Relaxed structures from a DFT study of these cases:
- MoO2Cl2 adsorbed on a full inhibitor layer of aniline (bound by aniline → C6H6N* + ½ H2; 3.4 per nm²) on bare WC(0001), ending in W
- the reaction MoO2Cl2 → MoOCl2* + O* at a full inhibitor layer of aniline (bound by aniline → C6H6N* + ½ H2; 3.4 per nm²) on bare WC(0001), ending in W
- the reaction [C6H5N]H* + MoO2Cl2 → [C6H5N]MoO2Cl* + HCl at a full inhibitor layer of aniline (bound by aniline → C6H6N* + ½ H2; 3.4 per nm²) on bare WC(0001), ending in W
- the reaction MoO2Cl2 → MoO2Cl* + Cl* at a full inhibitor layer of aniline (bound by aniline → C6H6N* + ½ H2; 3.4 per nm²) on bare WC(0001), ending in W
- MoO2Cl2 adsorbed on a full inhibitor layer of aniline (bound by aniline → C6H6N* + ½ H2; 3.4 per nm²), less one molecule per cell, on bare WC(0001), ending in W
- the reaction MoO2Cl2 → MoO2Cl* + Cl* at a full inhibitor layer of aniline (bound by aniline → C6H6N* + ½ H2; 3.4 per nm²), less one molecule per cell, on bare WC(0001), ending in W

They can include metastable forms and reference structures, such as a clean host or a free molecule. Learned potentials proposed many of the starting structures, and made any amorphous part.

A slab (C54Cl2H18MoN3O2W48), relaxed in r2SCAN+rVV10 with the first 36 atoms held:
128
Lattice="10.0706 0 0 -5.0353 8.7213 0 0 0 30" pbc="T T F"
W 0 0 6
W 5.035 0 6
W 2.518 1.454 6
W 7.553 1.454 6
W 0 2.907 6
W 5.035 2.907 6
W -2.518 4.361 6
W 2.518 4.361 6
W 0 5.814 6
W 5.035 5.814 6
W -2.518 7.268 6
W 2.518 7.268 6
C 1.679 0 7.416
C 6.714 0 7.416
C -0.839 1.454 7.416
C 4.196 1.454 7.416
C 1.679 2.907 7.416
C 6.714 2.907 7.416
C -0.839 4.361 7.416
C 4.196 4.361 7.416
C -3.357 5.814 7.416
C 1.679 5.814 7.416
C -0.839 7.268 7.416
C 4.196 7.268 7.416
W 0 0 8.833
W 5.035 0 8.833
W 2.518 1.454 8.833
W 7.553 1.454 8.833
W 0 2.907 8.833
W 5.035 2.907 8.833
W -2.518 4.361 8.833
W 2.518 4.361 8.833
W 0 5.814 8.833
W 5.035 5.814 8.833
W -2.518 7.268 8.833
W 2.518 7.268 8.833
C 1.679 2.908 10.247
C 1.677 0.001 10.25
C 6.715 0.001 10.263
C 9.225 1.448 10.252
C 4.2 1.454 10.254
C 6.715 2.906 10.26
C -0.843 4.365 10.251
C 4.2 4.36 10.252
C -3.355 5.811 10.261
C 1.681 5.819 10.252
C -0.838 7.273 10.251
C 4.195 7.266 10.256
W -0.006 2.904 11.645
W 5.041 0.003 11.675
W 2.52 1.456 11.658
W 7.549 1.45 11.685
W 5.038 2.905 11.672
W 2.523 4.364 11.651
W 7.548 4.358 11.683
W 0.004 5.823 11.659
W 5.037 5.809 11.672
W -2.51 7.271 11.669
W 2.52 7.27 11.677
W 5.027 8.72 11.666
C 1.66 0.014 13.08
C 9.223 1.428 13.102
C 4.198 1.477 13.114
C 1.672 2.909 13.061
C 6.708 2.898 13.141
C 4.183 4.343 13.096
C -0.847 4.364 13.071
C -3.335 5.824 13.142
C 1.696 5.826 13.101
C -0.82 7.27 13.083
C 4.184 7.263 13.114
C 1.681 8.707 13.155
W 2.508 1.468 14.434
W 0.005 2.898 14.445
W 5.041 5.759 14.444
W 4.967 0.034 14.495
W 7.562 1.449 14.51
W 5.024 2.956 14.515
W -2.486 4.314 14.534
W 2.492 4.337 14.483
W 0.017 5.784 14.469
W 2.528 7.227 14.546
W -2.5 7.417 14.461
W 5.014 8.689 14.451
C -0.703 4.302 16.049
C 6.355 0.512 16.227
C 6.358 5.407 16.198
C -3.628 6.863 16.179
C 1.434 3.014 16.323
H -2.66 4.865 16.343
H -0.721 8.372 16.429
C -0.047 3.022 16.515
C 1.446 5.46 16.5
H 8.402 1.196 16.561
C 2.203 4.238 16.605
C -0.012 5.553 16.554
H 1.932 2.099 16.71
N 2.232 6.653 16.726
N 5.241 3.351 16.815
C 5.189 0.145 16.935
C 7.408 1.02 17.009
H 6.11 2.863 17.044
C 5.421 4.752 17.075
H 3.115 6.433 17.19
H -0.459 2.442 17.33
H -0.48 6.201 17.29
H 1.725 7.329 17.291
C -4.286 7.549 17.256
H 4.527 2.964 17.442
H 2.98 4.203 17.35
H -4.181 8.628 17.353
C 4.879 5.452 18.129
C 5.103 6.854 18.235
C 5.064 0.277 18.312
H -1.848 8.178 18.341
C 7.292 1.168 18.397
O 3.552 2.659 18.909
H 4.287 4.938 18.878
H 8.139 1.54 18.963
N -1.192 8.646 18.966
C 6.135 0.783 19.06
H 4.69 7.391 19.081
O 1.224 1.015 19.262
H -1.028 8.054 19.776
Mo 2.566 1.762 19.992
H 6.059 0.854 20.138
Cl 1.572 3.492 21.124
Cl 3.495 0.777 21.881

A slab (C54Cl2H18MoN3O2W48), relaxed in r2SCAN+rVV10 with the first 36 atoms held:
128
Lattice="10.0706 0 0 -5.0353 8.7213 0 0 0 30" pbc="T T F"
W 0 0 6
W 5.035 0 6
W 2.518 1.454 6
W 7.553 1.454 6
W 0 2.907 6
W 5.035 2.907 6
W -2.518 4.361 6
W 2.518 4.361 6
W 0 5.814 6
W 5.035 5.814 6
W -2.518 7.268 6
W 2.518 7.268 6
C 1.679 0 7.416
C 6.714 0 7.416
C -0.839 1.454 7.416
C 4.196 1.454 7.416
C 1.679 2.907 7.416
C 6.714 2.907 7.416
C -0.839 4.361 7.416
C 4.196 4.361 7.416
C -3.357 5.814 7.416
C 1.679 5.814 7.416
C -0.839 7.268 7.416
C 4.196 7.268 7.416
W 0 0 8.833
W 5.035 0 8.833
W 2.518 1.454 8.833
W 7.553 1.454 8.833
W 0 2.907 8.833
W 5.035 2.907 8.833
W -2.518 4.361 8.833
W 2.518 4.361 8.833
W 0 5.814 8.833
W 5.035 5.814 8.833
W -2.518 7.268 8.833
W 2.518 7.268 8.833
C 1.677 2.903 10.249
C -0.845 4.356 10.25
C 4.197 4.365 10.249
C 1.683 5.815 10.245
C -0.839 7.269 10.243
C 1.676 0.004 10.253
C 6.717 0.002 10.252
C 4.195 1.457 10.252
C 9.228 1.451 10.254
C 6.719 2.911 10.256
C -3.355 5.811 10.257
C 4.197 7.268 10.254
W 0.006 5.81 11.649
W 5.044 0.001 11.66
W 10.063 0.003 11.675
W 2.517 1.459 11.671
W 7.558 1.452 11.681
W -0.008 2.899 11.666
W 5.039 2.914 11.664
W 2.514 4.363 11.657
W 7.55 4.364 11.689
W 5.033 5.822 11.673
W -2.514 7.27 11.666
W 2.521 7.269 11.67
C -0.81 7.25 13.04
C 1.65 0.018 13.098
C 9.214 1.435 13.127
C 4.22 1.469 13.114
C 1.668 2.892 13.101
C 6.752 2.905 13.122
C -0.851 4.345 13.091
C 4.15 4.38 13.054
C -3.345 5.837 13.146
C 1.683 5.806 13.095
C 4.17 7.274 13.117
C 1.697 8.704 13.115
W 5.133 3.005 14.443
W -0.001 5.799 14.433
W -2.485 7.42 14.443
W -0.039 8.705 14.445
W 7.532 1.387 14.508
W 2.546 1.46 14.459
W -0.004 2.904 14.485
W 2.522 4.323 14.502
W 5.005 5.769 14.467
W 2.489 7.232 14.521
W 4.993 8.686 14.502
W -2.519 4.388 14.577
C 5.518 1.686 16.058
C -0.81 4.401 16.077
C -3.814 7.128 16.064
C 4.351 0.888 16.474
H 3.385 1.472 16.454
H 7.088 5.151 16.521
C 1.325 5.621 16.53
C 6.109 5.713 16.452
C -0.157 3.18 16.63
C -0.116 5.661 16.551
C 1.263 3.194 16.725
C 2.078 4.39 16.68
N 2.081 6.832 16.692
H 0.784 0.459 16.773
H 7.477 2.395 16.765
C 6.724 1.611 16.873
C -4.523 8.125 16.858
H -0.641 6.403 17.136
H 1.728 2.326 17.187
H -0.7 2.427 17.186
H 2.931 6.673 17.238
H 1.536 7.561 17.151
H 2.959 4.412 17.309
H 5.595 3.383 17.46
C 5.311 5.382 17.627
C 4.419 0.158 17.73
H -2.566 8.222 17.679
C 4.837 7.747 17.993
C 6.72 0.897 18.064
N 5.283 4.124 18.074
N -1.715 8.287 18.22
C 4.695 6.411 18.36
C 5.605 0.169 18.477
H 4.432 8.519 18.635
H 7.583 0.955 18.719
H 4.665 3.85 18.828
H -1.707 7.876 19.138
H 4.185 6.15 19.282
H 0.578 8.383 19.436
O 0.4 1.868 19.548
O 3.039 2.877 19.535
Cl 0.695 5.147 19.894
Mo 1.47 3.015 20.195
Cl 1.569 2.773 22.446

A slab (C54Cl2H18MoN3O2W48, net moment 0.5 μB), relaxed in r2SCAN+rVV10 with the first 36 atoms held:
128
Lattice="10.0706 0 0 -5.0353 8.7213 0 0 0 30" pbc="T T F"
W 0 0 6
W 5.035 0 6
W 2.518 1.454 6
W 7.553 1.454 6
W 0 2.907 6
W 5.035 2.907 6
W -2.518 4.361 6
W 2.518 4.361 6
W 0 5.814 6
W 5.035 5.814 6
W -2.518 7.268 6
W 2.518 7.268 6
C 1.679 0 7.416
C 6.714 0 7.416
C -0.839 1.454 7.416
C 4.196 1.454 7.416
C 1.679 2.907 7.416
C 6.714 2.907 7.416
C -0.839 4.361 7.416
C 4.196 4.361 7.416
C -3.357 5.814 7.416
C 1.679 5.814 7.416
C -0.839 7.268 7.416
C 4.196 7.268 7.416
W 0 0 8.833
W 5.035 0 8.833
W 2.518 1.454 8.833
W 7.553 1.454 8.833
W 0 2.907 8.833
W 5.035 2.907 8.833
W -2.518 4.361 8.833
W 2.518 4.361 8.833
W 0 5.814 8.833
W 5.035 5.814 8.833
W -2.518 7.268 8.833
W 2.518 7.268 8.833
C 1.679 2.908 10.247
C 1.677 0.001 10.25
C 6.715 0.001 10.264
C 9.225 1.448 10.252
C 4.2 1.454 10.253
C 6.715 2.906 10.259
C -0.844 4.365 10.251
C 4.2 4.36 10.252
C -3.355 5.811 10.261
C 1.682 5.82 10.252
C -0.838 7.272 10.251
C 4.195 7.266 10.256
W -0.006 2.903 11.644
W 5.041 0.003 11.674
W 2.52 1.456 11.657
W 7.549 1.45 11.686
W 5.038 2.905 11.672
W 2.523 4.364 11.651
W 7.547 4.358 11.683
W 0.004 5.823 11.659
W 5.037 5.809 11.672
W -2.511 7.271 11.669
W 2.521 7.271 11.677
W 5.026 8.72 11.666
C 1.659 0.015 13.08
C 9.222 1.428 13.103
C 4.198 1.476 13.114
C 1.672 2.908 13.059
C 6.708 2.896 13.141
C 4.183 4.342 13.096
C -0.849 4.364 13.07
C -3.336 5.824 13.142
C 1.697 5.828 13.102
C -0.819 7.269 13.083
C 4.185 7.263 13.115
C 1.681 8.709 13.156
W 2.507 1.469 14.435
W 0.006 2.901 14.442
W 5.04 5.758 14.444
W 4.967 0.034 14.495
W 7.561 1.45 14.511
W 5.022 2.955 14.515
W -2.486 4.312 14.533
W 2.492 4.337 14.481
W 0.017 5.782 14.469
W 2.529 7.226 14.549
W -2.499 7.417 14.459
W 5.016 8.688 14.453
C -0.7 4.297 16.041
C 6.362 0.503 16.23
C 6.358 5.408 16.197
C -3.628 6.862 16.174
C 1.441 3.008 16.303
H -2.66 4.866 16.342
H -0.718 8.365 16.419
C -0.042 3.015 16.508
C 1.448 5.453 16.504
H 8.406 1.186 16.579
C 2.208 4.233 16.602
C -0.009 5.546 16.555
H 1.936 2.091 16.69
N 2.232 6.646 16.73
N 5.242 3.354 16.819
C 5.188 0.145 16.927
C 7.409 1.015 17.017
H 6.115 2.871 17.042
C 5.422 4.755 17.076
H 3.116 6.427 17.194
C -4.286 7.555 17.245
H -0.441 2.448 17.34
H -0.479 6.188 17.295
H 1.726 7.32 17.298
H -4.178 8.632 17.341
H 2.982 4.192 17.351
H 4.539 2.969 17.464
C 4.883 5.461 18.13
C 5.107 6.862 18.229
C 5.042 0.292 18.301
H -1.868 8.191 18.329
C 7.277 1.176 18.403
H 4.296 4.945 18.882
N -1.217 8.679 18.942
H 8.12 1.548 18.975
O 3.627 2.729 18.975
C 6.109 0.805 19.054
O 1.196 1.133 19.1
H 4.699 7.403 19.076
H -1.072 8.13 19.785
Mo 2.507 1.837 19.935
H 6.017 0.896 20.129
Cl 1.454 3.582 21
Cl 3.269 0.783 21.861

A slab (C54Cl2H18MoN3O2W48), relaxed in r2SCAN+rVV10 with the first 36 atoms held:
128
Lattice="10.0706 0 0 -5.0353 8.7213 0 0 0 30" pbc="T T F"
W 0 0 6
W 5.035 0 6
W 2.518 1.454 6
W 7.553 1.454 6
W 0 2.907 6
W 5.035 2.907 6
W -2.518 4.361 6
W 2.518 4.361 6
W 0 5.814 6
W 5.035 5.814 6
W -2.518 7.268 6
W 2.518 7.268 6
C 1.679 0 7.416
C 6.714 0 7.416
C -0.839 1.454 7.416
C 4.196 1.454 7.416
C 1.679 2.907 7.416
C 6.714 2.907 7.416
C -0.839 4.361 7.416
C 4.196 4.361 7.416
C -3.357 5.814 7.416
C 1.679 5.814 7.416
C -0.839 7.268 7.416
C 4.196 7.268 7.416
W 0 0 8.833
W 5.035 0 8.833
W 2.518 1.454 8.833
W 7.553 1.454 8.833
W 0 2.907 8.833
W 5.035 2.907 8.833
W -2.518 4.361 8.833
W 2.518 4.361 8.833
W 0 5.814 8.833
W 5.035 5.814 8.833
W -2.518 7.268 8.833
W 2.518 7.268 8.833
C 9.224 1.45 10.248
C 1.682 0.001 10.25
C 4.2 1.456 10.262
C 1.677 2.908 10.253
C 6.71 2.909 10.27
C -0.845 4.362 10.256
C 4.204 4.361 10.256
C 1.68 5.817 10.253
C 6.716 5.808 10.266
C -0.836 7.271 10.251
C 4.192 7.263 10.257
C 1.68 8.719 10.268
W -0.004 2.907 11.646
W 7.548 1.447 11.677
W 2.516 1.466 11.66
W 5.037 2.911 11.684
W 2.518 4.368 11.651
W 7.544 4.361 11.694
W 0.007 5.81 11.657
W 5.038 5.811 11.672
W -2.507 7.266 11.658
W 2.518 7.271 11.682
W 0.002 8.719 11.678
W 5.033 8.717 11.651
C 1.664 0.012 13.058
C -0.823 1.427 13.065
C 4.192 1.506 13.12
C 1.658 2.939 13.08
C -0.832 4.365 13.095
C 4.189 4.356 13.106
C -3.338 5.826 13.14
C 1.674 5.81 13.104
C -0.812 7.238 13.063
C 4.175 7.264 13.107
C 6.689 2.909 13.155
C 1.678 8.687 13.156
W 7.666 1.357 14.449
W 2.448 1.461 14.439
W -0.005 2.874 14.439
W -2.505 7.418 14.448
W -5.013 8.694 14.426
W 2.524 4.365 14.464
W 0.005 5.781 14.476
W 5.017 5.789 14.455
W -0.154 8.713 14.486
W 5.009 2.973 14.561
W -2.47 4.382 14.573
W 2.568 7.257 14.587
H 4.028 1.45 15.507
C -0.765 4.33 16.079
C 7.231 0.12 16.217
Cl 7.042 2.745 16.218
C 6.272 5.54 16.212
C -3.672 7.005 16.183
C 1.338 2.864 16.273
C 5.831 0.047 16.365
H -2.74 5.137 16.376
C 1.454 5.336 16.372
C 2.126 4.068 16.572
C 0.021 5.515 16.593
H 1.807 1.946 16.684
C -0.116 3.034 16.682
N 2.31 6.421 16.706
H -0.711 2.135 16.773
N 4.793 3.59 16.854
H 3.775 3.653 16.863
H -1.655 8.448 17.03
C 5.291 4.927 17.111
H 3.202 6.099 17.079
H -0.394 6.386 17.081
H 9.12 0.294 17.266
C 8.049 0.244 17.364
H 1.883 7.03 17.398
C -4.132 7.675 17.357
H 1.128 0.011 17.488
H 5.084 2.92 17.568
H 2.56 4.078 17.574
C 5.253 0.109 17.666
N 3.879 0.147 17.814
C 4.889 5.653 18.21
C 5.286 7.002 18.368
Mo -0.517 4.073 18.52
C 7.48 0.277 18.621
H -1.499 8.536 18.705
C 6.092 0.202 18.777
H 4.25 5.19 18.958
Cl -1.903 5.836 19.122
O -1.328 2.79 19.286
O 0.992 4.313 19.267
H 5.006 7.525 19.274
H 8.103 0.391 19.497
H 5.661 0.229 19.774

A slab (C54Cl2H18MoN3O2W48), relaxed in r2SCAN+rVV10 with the first 36 atoms held:
128
Lattice="10.0706 0 0 -5.0353 8.7213 0 0 0 30" pbc="T T F"
W 0 0 6
W 5.035 0 6
W 2.518 1.454 6
W 7.553 1.454 6
W 0 2.907 6
W 5.035 2.907 6
W -2.518 4.361 6
W 2.518 4.361 6
W 0 5.814 6
W 5.035 5.814 6
W -2.518 7.268 6
W 2.518 7.268 6
C 1.679 0 7.416
C 6.714 0 7.416
C -0.839 1.454 7.416
C 4.196 1.454 7.416
C 1.679 2.907 7.416
C 6.714 2.907 7.416
C -0.839 4.361 7.416
C 4.196 4.361 7.416
C -3.357 5.814 7.416
C 1.679 5.814 7.416
C -0.839 7.268 7.416
C 4.196 7.268 7.416
W 0 0 8.833
W 5.035 0 8.833
W 2.518 1.454 8.833
W 7.553 1.454 8.833
W 0 2.907 8.833
W 5.035 2.907 8.833
W -2.518 4.361 8.833
W 2.518 4.361 8.833
W 0 5.814 8.833
W 5.035 5.814 8.833
W -2.518 7.268 8.833
W 2.518 7.268 8.833
C 1.674 2.907 10.244
C 4.198 4.357 10.245
C 1.673 0.002 10.252
C 6.72 0.004 10.266
C 9.226 1.443 10.259
C 4.2 1.452 10.253
C 6.724 2.903 10.261
C -0.843 4.368 10.253
C -3.354 5.807 10.257
C 1.678 5.824 10.252
C -0.837 7.275 10.252
C 4.192 7.268 10.26
W -0.007 2.907 11.648
W 2.511 4.363 11.641
W 5.052 0.01 11.678
W 10.062 0 11.683
W 7.563 1.445 11.701
W 2.514 1.454 11.663
W 5.046 2.907 11.657
W 7.552 4.358 11.683
W -0.004 5.831 11.662
W 5.031 5.807 11.659
W -2.521 7.271 11.658
W 2.519 7.274 11.68
C 1.662 2.908 13.038
C 1.676 0.031 13.107
C 9.236 1.413 13.144
C 4.191 1.462 13.081
C 6.737 2.888 13.147
C 4.174 4.338 13.052
C -0.85 4.376 13.086
C 1.661 5.828 13.103
C 6.711 5.793 13.102
C -0.826 7.292 13.073
C 4.187 7.253 13.122
C 1.702 8.713 13.168
W 0.027 2.945 14.425
W 5.023 2.932 14.433
W 2.507 4.373 14.432
W 5.053 5.718 14.438
W -2.553 7.314 14.418
W 5.038 0.088 14.5
W 2.507 1.509 14.505
W -0.025 5.854 14.514
W 2.556 7.185 14.517
W 5.059 8.662 14.523
W 7.553 1.441 14.574
W 7.571 4.312 14.56
O 4.159 1.556 15.683
O -1.038 7.501 15.706
C -0.656 4.309 16.045
C 1.562 3.066 16.084
C 6.117 6.824 16.092
H 8.593 1.547 16.292
H 1.997 2.092 16.446
C 0.082 3.035 16.439
H -2.774 5.015 16.435
C 6.205 5.384 16.386
C 6.547 0.679 16.564
C 2.359 4.222 16.556
C 0.141 5.444 16.611
C 1.574 5.406 16.578
N 2.277 6.646 16.741
H 4.779 8.579 16.669
Mo -2.708 8.431 16.757
C 7.753 1.256 16.979
C 5.412 7.713 17.035
H 3.212 4.082 17.205
H -0.331 6.19 17.233
H 3.154 6.503 17.241
H 1.716 7.335 17.249
H 6.14 2.96 17.266
H -0.13 2.6 17.396
H -0.312 8.585 17.427
C 5.681 0.323 17.61
C 5.558 4.888 17.579
N 5.64 3.595 17.878
C 4.856 7.133 18.222
C 8.103 1.419 18.321
Cl 1.965 1.324 18.527
C 4.916 5.789 18.469
H -0.996 1.799 18.604
H 5.253 3.216 18.728
Cl -1.991 6.965 18.675
H 4.338 7.787 18.914
C 5.977 0.545 18.978
C 7.234 1.049 19.325
H 4.496 5.388 19.386
H -0.808 8.478 19.696
N 5.035 0.327 19.935
H 7.51 1.175 20.366
H 5.348 0.275 20.889

A slab (C54Cl2H18MoN3O2W48, net moment 2 μB), relaxed in r2SCAN+rVV10 with the first 36 atoms held:
128
Lattice="10.0706 0 0 -5.0353 8.7213 0 0 0 30" pbc="T T F"
W 0 0 6
W 5.035 0 6
W 2.518 1.454 6
W 7.553 1.454 6
W 0 2.907 6
W 5.035 2.907 6
W -2.518 4.361 6
W 2.518 4.361 6
W 0 5.814 6
W 5.035 5.814 6
W -2.518 7.268 6
W 2.518 7.268 6
C 1.679 0 7.416
C 6.714 0 7.416
C -0.839 1.454 7.416
C 4.196 1.454 7.416
C 1.679 2.907 7.416
C 6.714 2.907 7.416
C -0.839 4.361 7.416
C 4.196 4.361 7.416
C -3.357 5.814 7.416
C 1.679 5.814 7.416
C -0.839 7.268 7.416
C 4.196 7.268 7.416
W 0 0 8.833
W 5.035 0 8.833
W 2.518 1.454 8.833
W 7.553 1.454 8.833
W 0 2.907 8.833
W 5.035 2.907 8.833
W -2.518 4.361 8.833
W 2.518 4.361 8.833
W 0 5.814 8.833
W 5.035 5.814 8.833
W -2.518 7.268 8.833
W 2.518 7.268 8.833
C 1.673 0.001 10.246
C 1.677 2.91 10.244
C 6.719 0.002 10.262
C 9.223 1.443 10.258
C 4.201 1.457 10.254
C 6.719 2.907 10.262
C -0.844 4.366 10.254
C 4.201 4.359 10.254
C 1.68 5.82 10.254
C 6.714 5.807 10.262
C -0.837 7.273 10.254
C 4.192 7.264 10.263
W -0.007 2.904 11.641
W 2.52 4.365 11.649
W 5.052 0.007 11.671
W 7.553 1.449 11.69
W 2.515 1.453 11.654
W 5.044 2.911 11.672
W 7.55 4.36 11.685
W 0.001 5.823 11.66
W 5.037 5.807 11.674
W -2.518 7.272 11.654
W 2.516 7.271 11.682
W 5.023 8.716 11.672
C 1.675 2.908 13.037
C 1.669 0.029 13.083
C 9.216 1.41 13.11
C 4.198 1.473 13.074
C 4.192 4.336 13.108
C -0.839 4.37 13.094
C -3.34 5.812 13.121
C 1.661 5.824 13.111
C 4.178 7.249 13.13
C -0.817 7.28 13.067
C 6.722 2.907 13.156
C 1.692 8.713 13.157
W 2.506 1.492 14.448
W 0.025 2.877 14.417
W 2.485 4.36 14.44
W -2.531 7.364 14.409
W 5.029 0.075 14.479
W 7.572 1.453 14.543
W 5.03 2.932 14.547
W -2.479 4.314 14.531
W 5.035 5.741 14.49
W -0.023 5.827 14.525
W 2.533 7.206 14.538
W 5.026 8.652 14.498
O 4.093 1.436 15.691
O -1.012 7.503 15.702
C 1.525 2.996 16.136
C -0.676 4.215 16.101
C -3.886 7.089 16.062
H 8.48 1.784 16.226
C 6.38 5.615 16.17
C 6.591 0.614 16.504
H 1.996 2.062 16.513
C 0.062 2.951 16.457
C 2.301 4.183 16.542
H -2.686 5.238 16.503
C 1.519 5.374 16.529
C 0.088 5.393 16.601
N 5.237 3.558 16.719
N 2.25 6.591 16.712
C 5.216 5.008 16.791
H 0.059 0.093 16.916
C 7.562 1.558 16.853
Mo -2.413 8.394 17.027
C -4.509 7.826 17.148
H 4.466 3.121 17.22
H 6.086 3.181 17.15
H 3.152 6.422 17.162
H -0.19 2.357 17.324
H 3.044 4.094 17.316
H -0.382 6.11 17.252
H 1.741 7.269 17.279
H 0.013 8.133 17.456
C 5.81 0.169 17.586
C 4.779 5.688 17.994
C 7.667 2.125 18.13
C 4.922 7.034 18.179
H 8.364 2.934 18.309
Cl 2.428 1.336 18.708
H 4.304 5.096 18.774
Cl -1.993 6.778 18.797
C 5.997 0.607 18.921
H 4.555 7.517 19.076
C 6.904 1.643 19.172
H -0.503 8.149 19.731
N 5.331 0.015 19.947
H 7.023 2.039 20.174
H 5.255 0.538 20.803

A slab (C54Cl2H18MoN3O2W48), relaxed in r2SCAN+rVV10 with the first 36 atoms held:
128
Lattice="10.0706 0 0 -5.0353 8.7213 0 0 0 30" pbc="T T F"
W 0 0 6
W 5.035 0 6
W 2.518 1.454 6
W 7.553 1.454 6
W 0 2.907 6
W 5.035 2.907 6
W -2.518 4.361 6
W 2.518 4.361 6
W 0 5.814 6
W 5.035 5.814 6
W -2.518 7.268 6
W 2.518 7.268 6
C 1.679 0 7.416
C 6.714 0 7.416
C -0.839 1.454 7.416
C 4.196 1.454 7.416
C 1.679 2.907 7.416
C 6.714 2.907 7.416
C -0.839 4.361 7.416
C 4.196 4.361 7.416
C -3.357 5.814 7.416
C 1.679 5.814 7.416
C -0.839 7.268 7.416
C 4.196 7.268 7.416
W 0 0 8.833
W 5.035 0 8.833
W 2.518 1.454 8.833
W 7.553 1.454 8.833
W 0 2.907 8.833
W 5.035 2.907 8.833
W -2.518 4.361 8.833
W 2.518 4.361 8.833
W 0 5.814 8.833
W 5.035 5.814 8.833
W -2.518 7.268 8.833
W 2.518 7.268 8.833
C 9.226 1.449 10.25
C 1.681 2.909 10.247
C 1.678 0 10.251
C 6.716 0 10.263
C 4.199 1.455 10.253
C 6.715 2.907 10.258
C -0.843 4.365 10.252
C 4.2 4.36 10.253
C 1.681 5.82 10.254
C 6.714 5.811 10.263
C -0.838 7.271 10.251
C 4.193 7.265 10.258
W -0.003 2.903 11.644
W 5.039 0.001 11.669
W 2.522 1.455 11.657
W 7.551 1.45 11.68
W 5.038 2.905 11.671
W 2.523 4.366 11.653
W 7.548 4.359 11.684
W 0.005 5.822 11.662
W 5.035 5.81 11.675
W -2.511 7.269 11.671
W 2.519 7.272 11.682
W 5.028 8.719 11.664
C 1.662 0.011 13.08
C 9.225 1.428 13.091
C 4.2 1.472 13.112
C 1.679 2.908 13.063
C 6.707 2.897 13.134
C 4.183 4.344 13.097
C -0.846 4.362 13.074
C -3.339 5.821 13.148
C 1.693 5.833 13.114
C -0.823 7.266 13.085
C 4.179 7.265 13.121
C 1.68 8.713 13.146
W 2.51 1.456 14.44
W 0.009 2.888 14.441
W 5.016 8.692 14.442
W 4.973 0.023 14.483
W 7.573 1.46 14.493
W 5.024 2.955 14.506
W 2.493 4.339 14.481
W 7.586 4.301 14.54
W 0.015 5.771 14.477
W 5.038 5.758 14.451
W -2.507 7.411 14.468
W 2.525 7.253 14.577
C -0.693 4.273 16.05
C 6.539 0.323 16.156
C 6.358 5.385 16.204
C -3.631 6.843 16.195
C 1.435 2.966 16.304
H -2.653 4.853 16.347
H -0.52 8.09 16.295
C -0.044 2.986 16.51
C 1.464 5.403 16.507
C 2.215 4.179 16.603
C 0.005 5.518 16.56
H 8.524 1.054 16.664
H 1.929 2.032 16.662
N 2.266 6.577 16.747
C 5.283 0.068 16.762
N 5.231 3.327 16.828
C 7.495 0.941 17.004
H 6.083 2.813 17.07
C 5.435 4.727 17.095
H 3.156 6.323 17.177
H -0.467 2.406 17.32
H -0.444 6.13 17.34
C -4.277 7.519 17.289
H 4.495 2.955 17.425
H 2.988 4.147 17.356
H 1.795 7.217 17.38
H -4.195 8.602 17.374
H -1.943 8.366 17.9
C 4.957 0.413 18.078
C 4.917 5.417 18.164
C 7.202 1.238 18.348
C 5.133 6.819 18.276
N 3.661 0.219 18.526
C 5.96 0.966 18.9
H 4.338 4.899 18.92
H 7.994 1.627 18.978
H 4.718 7.346 19.128
O 3.151 2.955 19.531
O 1.033 1.032 19.58
H 2.191 4.438 19.732
Mo 2.685 1.317 19.82
H 5.774 1.125 19.956
Cl 1.589 5.583 19.954
Cl 3.369 0.628 21.875
